DFT results

Task: estimate the r²SCAN result for L21 Fe2VSi.
Answer: bulk modulus 209 GPa

Task: estimate the r²SCAN result for Fe2AlB2 (Pbam, no. 55) (elements: metals).
Answer: energy of the cheapest swap of two unlike atoms 2.27 eV

Q: What does r²SCAN give for Na5Au3Hf4O12 (C2/m)?
A: The energy of formation is -2.5 eV per atom.

Q: What does HSE06 give for Al2V4O9 (P-3c1, no. 165) (remark: the magnetic order is undecided)?
A: The largest atomic moment is 1.49 μB, the magnetisation is 0.00 T and the lead of parallel spins over the best other order is -22 meV per magnetic atom.

Q: What does r2SCAN+rVV10 give for SrTa2Se4 (Pbcm, no. 57) (elements: metals)?
A: The energy of the cheapest swap of two unlike atoms is 6.66 eV.

Q: What does r²SCAN give for Ba8Bi2O11 (P2_1/c, no. 14)?
A: The shear modulus is 29 GPa and the Young's modulus is 75 GPa.

Q: What does r²SCAN give for a neutral vacancy on the oxygen sublattice (v_O) in VSbO5 (P2_12_12_1, no. 19) (O-rich limit)?
A: The defect formation energy is 2.9 eV.

Task: estimate the r²SCAN result for AcRh2Ge (Cmcm, no. 63) (slab: large).
Answer: adsorption energy of H2O by r2SCAN -0.93 eV, adsorption energy of NH3 by r2SCAN -0.84 eV and adsorption energy of H2O less that of NH3 by r2SCAN -0.090 eV

Task: estimate the r2SCAN+rVV10 result for ScSb3O6(PO4)2 (R-3m, no. 166).
Answer: density 4.46 g/cm³, energy above competing phases 12 meV/atom and cohesive energy 5.15 eV/atom

Q: What does r2SCAN+rVV10 give for the (100) MgAl2Te4 surface (I-4, no. 82)?
A: The ionization potential is 5.7 eV.

Q: What does HSE06+TS (on r2SCAN+U+rVV10's structures) give for Co2O3 (C2/c, no. 15) (scheme: MBD-FI, parts: layers)?
A: The exfoliation energy in HSE06+TS is 39.7 meV/Å².

Task: estimate the the study of a defect (r2SCAN+rVV10, against HSE06's band edges) result for the hydrogen interstitial (H_i) in Ca2As (I4/mmm, no. 139).
Answer: defect's formation energy in mid-gap, under the growth that favours it 0.12 eV